Simulation summary

CClN in I4mm, No. 107 (at 2 gigapascals) was studied in HSE06+BSE, where its Eb^exc of the direct-exciton ground state equals 2.685 eV, its first bright exciton energy EX equals 5.005 eV, its onset energy of strong light absorption (abs. coeff. 10/μm) equals 4.878 eV, its reflectance at 589 nm equals 7.223 % and its real refractive index (589 nm) equals 1.735.
Within DFT-LDA, SrNiPdSi in P-3m1, No. 164 (remark: doubtful: it includes the strain energy of another functional's geometry) is found to have a relative energy E_rel (reference: R3m structure) of -0.42 meV per atom.